Calculated properties

N substituting for O near the a-HfO2/a-In2O3 interface, 2.3 Å into the amorphous In2O3 from interface 1
functional: TASK
remark: one site in one model; a metastable level in HSE06; the glass itself may hold the carrier; includes a wider rearrangement of the stack; an unsure charge correction; its depth differs with its charge; the same calculation in HSE06 missed its lab check
transition level above valence band of amorphous In2O3 (+7/+6): 0.32 eV